First-principles data

Within HSE06 ΔSCF on r²SCAN geometries, an In atom (with a share of the trapped electrons; neighbours O at 2.11, 2.18, 2.19, 2.44 and 2.58 Å; nearest metal Ga at 2.72 Å; 1.71 Å from the defect) at an O vacancy (charge 0; the missing O was bonded to 2 In and 1 Ga; nearest metals Ga at 1.6 Å, In at 1.7 Å, In at 2.5 Å, In at 3.5 Å and In at 3.5 Å) in melt-quenched amorphous InGaZnO<sub>4</sub> (quench rate 270 K/ps) (remark: not checked against measurements; a learned potential made the glass) is found to have an In 3d binding energy relative to the average for indium in the defect-free film of -0.08 eV.